Computed values

We ran r2SCAN+D4 on the copper tantalum sulfide CuTaS₃ (Pnma) and found that its ρ is 5.52 g/cc and its E_compound − E_competing phases is 46 meV atom⁻¹.

When Mg2Si (Fm-3m) is measured, the density is 1.94 g/cm³ (300 K). When antifluorite magnesium silicide is calculated with PBE, the ρ is 1.98 g/cc, the E_compound − E_competing phases is -50 meV atom⁻¹ and the E_coh is 2.68 eV atom⁻¹.

When the barium cobalt oxide Ba₄CoO₅ (Immm) is calculated with r2SCAN, the ρ is 6.14 g/cc, the E_compound − E_competing phases is 35 meV atom⁻¹, the E_coh is 5.17 eV atom⁻¹ and the density of states at the Fermi level is 0.17 per eV per atom.

When CuZn2AlTe4 (I-4) is calculated with r2SCAN, the ρ is 5.43 g/cc, the E_compound − E_competing phases is 1 meV atom⁻¹ and the E_coh is 2.93 eV atom⁻¹.